[LAK on r2SCAN geometries] non-crystalline InGaZnO4, Ga atom (bonded to 4 O; to 5 O without the defect; 3.66 Å from the defect) at an O vacancy holding one H (charge +1; as H on metal; the missing O was bonded to 2 Ga and 1 Zn; nearest metals Ga at 1.8 Å, Zn at 2.0 Å, Ga at 2.8 Å, Zn at 3.2 Å and In at 3.3 Å) (remark: such values missed their lab check; a learned potential made the glass): ⁷¹Ga quadrupole coupling constant (C_Q) = 22.6 MHz